First-principles data

One Cl atom captured by the Al monovacancy in cubic Mo₃Al [Pm3̄n, cubic] was studied in PBEsol on rescaled r²SCAN geometries (remark: not checked against measurements), where its log₁₀ c_v for 50% Cl trapping at 100 °C (c_v in vacancies per host atom) equals -78.1, its log₁₀ c_v for 50% Cl trapping at 400 °C (c_v in vacancies per host atom) equals -44.2 and its log₁₀ c_v for 50% Cl trapping at 800 °C (c_v in vacancies per host atom) equals -28.5.